With RPBE on r2SCAN geometries, we obtain for one impact of a neutral 25 eV Ar atom on initially bare Si(100), with buckled dimers (p(2×2)), after adding 10.2 Cl per nm² (incident along the normal, aimed at a point 0.1 Å from the highest atom, which is Cl, on a line that passes 0.10 Å from Cl 1.0 Å above the top and 1.68 Å from Si at the top, slab at 0 K) (remark: not checked against measurements; a longer run might end differently; one trajectory, not a mean) an E(relaxed slab) + E(departed species at rest) − E(initial slab) − E(free projectile) of 3.74 eV.
Calculations on one impact of a neutral 5 eV Cl atom on fluorinated monoclinic HfO2(-111) surface with 18.3 F atoms per nm² (incident along the normal, on a line that passes 1.14 Å from F 1.0 Å above the top and 1.30 Å from Hf 0.5 Å below the top, slab at 0 K) with PBEsol on r2SCAN geometries (remark: not checked against measurements; one trajectory, not a mean; too near zero to tell its sign) yield an E(relaxed slab) + E(departed species at rest) − E(initial slab) − E(free projectile) of 0.04 eV.